Simulation summary

MgCu2SiSSe3 (Cm) by DFT (PBEsol) → mean electron effective mass 0.14 m_e
PtCu₃ (No. 166), zinc substituting for copper (Zn_Cu) (site 2 of 4), dopant: Zn, 4.17% by r2SCAN meta-GGA → density of states within about 0.4 eV of the Fermi level 0.345 states/eV per atom
Pt₂SnBi, (001)-cut slab, ~15 Å thick ({10-10} of the parent hexagonal lattice) by optB88-vdW (remark: doubtful) → density of states within about 0.2 eV of the Fermi level 0.454 states/eV per atom
W₂VSnS₈ (No. 8), molybdenum substituting for tungsten (Mo_W) (site 1 of 2), sublattice concentration 1/4 by rVV10 → substitution energy -0.22 eV